Computed values

Cu2ZnSi0.917Ge0.083Te4 (#121), substitutionally disordered alloy by r2SCAN+rVV10 => formation energy from the elements -0.21 eV per atom